formula & symmetry & functional & formation energy from the elements [eV atom⁻¹] \\
\hline
rhombohedral Ag$_{2}$ClI & R$\bar{3}$m & DFT (PBEsol) & -0.4 \\